beta-silicon nitride in P6$_3$/m, substitutional titanium impurity at the silicon site adjacent to a substitutional magnesium impurity at the silicon site, N↑ − N↓ equivalent to 0 μB at q = -2 and 1 μB at q = -3 | hybrid DFT (HSE06) (remark: the pair isn't bound at some charges; such values missed their lab check) | relaxation energy (charge -2, from the geometry of charge -3): 0.75 eV | Huang Rhys factor (charge -2, from the geometry of charge -3): 10 | effective phonon energy (charge -2, along the -2/-3 configuration coordinate): 63 meV | relaxation energy (charge -3, from the geometry of charge -2): 0.73 eV | Huang Rhys factor (charge -3, from the geometry of charge -2): 10 | effective phonon energy (charge -3, along the -2/-3 configuration coordinate): 59 meV
alpha-quartz SiO2 in P3221, C on Si's site next to a vacancy of O, net spin 0 μB at charge -2 and 1 μB at charge -3, in a metastable form at charge -2 | DD-r2SCAN (remark: it has rearranged away from the named sites; an unsure charge correction; from an extrapolated curve; such values missed their lab check) | relaxation energy (charge -3, from the geometry of charge -2): 4.67 eV
monoclinic HfO2 in P21/c, C on O's site next to a vacancy of O, on the O site with 4 Hf neighbours at a mean 2.20 Å and the O site with 3 Hf neighbours at a mean 2.08 Å, net spin 0 μB at charge +2 and 1 μB at charge +1, in a metastable form at charge +2 | DD-r2SCAN (remark: one charge is never the lowest (negative U); a lower electronic state was found; such values missed their lab check) | relaxation energy (charge +2, from the geometry of charge +1): 1.51 eV | relaxation energy (charge +1, from the geometry of charge +2): 3.45 eV
bixbyite In2O3 in Ia-3, C on O's site, net spin 1 μB at charge +3 and 0 μB at charge +2 | hybrid DFT (HSE06) (remark: it has rearranged away from the named sites; a lower state was found; one charge is never the lowest (negative U); such values missed their lab check) | relaxation energy (charge +3, from the geometry of charge +2): 0.94 eV | Huang Rhys factor (charge +3, from the geometry of charge +2): 54 | effective phonon energy (charge +3, along the +3/+2 configuration coordinate): 14 meV | effective phonon energy (charge +2, along the +3/+2 configuration coordinate): 17 meV
tetragonal SrTiO3 in I4/mcm, Pd on Ti's site, net spin 0 μB at charge 0 and 1 μB at charge -1 | HISS (remark: depends on the cell's size; may include a distortion of the host itself; such values missed their lab check) | relaxation energy (charge 0, from the geometry of charge -1): 1.33 eV | Huang Rhys factor (charge 0, from the geometry of charge -1): 39 | effective phonon energy (charge 0, along the 0/-1 configuration coordinate): 28 meV | relaxation energy (charge -1, from the geometry of charge 0): 1.40 eV | Huang Rhys factor (charge -1, from the geometry of charge 0): 40 | effective phonon energy (charge -1, along the 0/-1 configuration coordinate): 30 meV
4H-SiC in P63mc, Sc on Si's site next to interstitial H, on the quasi-cubic site of Si, net spin 1 μB at charge -1 and 0 μB at charge -2, in a metastable form at charge -1 | DD-r2SCAN (remark: one charge is never the lowest (negative U); such values missed their lab check) | relaxation energy (charge -1, from the geometry of charge -2): 0.44 eV | Huang Rhys factor (charge -1, from the geometry of charge -2): 8.8 | effective phonon energy (charge -1, along the -1/-2 configuration coordinate): 44 meV | relaxation energy (charge -2, from the geometry of charge -1): 0.72 eV | Huang Rhys factor (charge -2, from the geometry of charge -1): 12 | effective phonon energy (charge -2, along the -1/-2 configuration coordinate): 58 meV
cubic boron nitride, substitutional cobalt impurity at the boron site, N↑ − N↓ equivalent to 1 μB at q = +1 and 2 μB at q = 0 | hybrid DFT (HSE06) (remark: such values missed their lab check) | relaxation energy (charge +1, from the geometry of charge 0): 0.48 eV | Huang Rhys factor (charge +1, from the geometry of charge 0): 5.6 | effective phonon energy (charge +1, along the +1/0 configuration coordinate): 70 meV | relaxation energy (charge 0, from the geometry of charge +1): 0.52 eV | Huang Rhys factor (charge 0, from the geometry of charge +1): 5.9 | effective phonon energy (charge 0, along the +1/0 configuration coordinate): 75 meV
beta-Ga2O3 in C2/m, Al on Ga's site next to a vacancy of O, on the Ga site with 6 O neighbours at a mean 2.00 Å and the O site with 3 Ga neighbours at a mean 1.87 Å, net spin 1 μB at charge +1 and 0 μB at charge 0, in a metastable form at charge +1 | DD-r2SCAN (remark: one charge is never the lowest (negative U); the pair isn't bound at some charges; such values missed their lab check) | relaxation energy (charge +1, from the geometry of charge 0): 1.38 eV | Huang Rhys factor (charge +1, from the geometry of charge 0): 45 | effective phonon energy (charge +1, along the +1/0 configuration coordinate): 26 meV | relaxation energy (charge 0, from the geometry of charge +1): 1.52 eV | Huang Rhys factor (charge 0, from the geometry of charge +1): 41 | effective phonon energy (charge 0, along the +1/0 configuration coordinate): 32 meV
hexagonal La2O3 in P-3m1, C on O's site, net spin 1 μB at charge +3 and 2 μB at charge +2, in a metastable form at charge +2 | DFT (r2SCAN) (remark: one charge is never the lowest (negative U); from an extrapolated curve; such values missed their lab check) | relaxation energy (charge +2, from the geometry of charge +3): 1.00 eV | Huang Rhys factor (charge +2, from the geometry of charge +3): 44
zincblende SiGe, substitutional gold impurity at the silicon site, ordered alloy, total magnetic moment 2 μB for q = +1 and 1 μB for q = 0 | hybrid DFT (HSE06) (remark: the spin is unsure; a lower electronic state was found; such values missed their lab check) | relaxation energy (charge +1, from the geometry of charge 0): 0.12 eV | Huang Rhys factor (charge +1, from the geometry of charge 0): 8.3 | effective phonon energy (charge +1, along the +1/0 configuration coordinate): 14 meV | relaxation energy (charge 0, from the geometry of charge +1): 0.12 eV | Huang Rhys factor (charge 0, from the geometry of charge +1): 8.3 | effective phonon energy (charge 0, along the +1/0 configuration coordinate): 14 meV
HfZrO4 in Pc, La on Zr's site next to a vacancy of O, on the O site with 1 Hf + 2 Zr neighbours at a mean 2.11 Å, net spin 0 μB at charge -1 and 1 μB at charge -2 | DD-r2SCAN (remark: one charge is never the lowest (negative U); such values missed their lab check) | relaxation energy (charge -1, from the geometry of charge -2): 0.91 eV | Huang Rhys factor (charge -1, from the geometry of charge -2): 24 | effective phonon energy (charge -1, along the -1/-2 configuration coordinate): 31 meV | relaxation energy (charge -2, from the geometry of charge -1): 0.78 eV | Huang Rhys factor (charge -2, from the geometry of charge -1): 20 | effective phonon energy (charge -2, along the -1/-2 configuration coordinate): 30 meV
Ga$_7$AlAs$_8$ (gallium aluminum arsenide) in F$\bar{4}$3m, substitutional titanium impurity at the gallium site, ordered alloy, 24g site, 4 As neighbours at a mean 2.46 Å | r2SCAN with HSE06 band edges (remark: unreliable, as a larger cell changes the relaxation energy greatly; this method missed its lab check on levels) | relaxation energy (electron capture at charge +1): 0.10 eV